Calculated properties

[vdW-DF2] MgFePd6 [Cmcm, no. 63]: net magnetic moment = 0.53 μB per atom